Q: What does r²SCAN give for rhombohedral InMg₃Pt₃ (space group R3̄m)?
A: The CIELAB lightness is 83, the CIE a* is -1, the b* (CIELAB color) is 9 and the CIE 1976 a,b chroma is 9.

Task: estimate the r²SCAN result for rhombohedral AgAl₂InSc₄ (space group R3̄m).
Answer: CIELAB lightness 77, CIE a* 1, b* (CIELAB color) 5 and CIE 1976 a,b chroma 5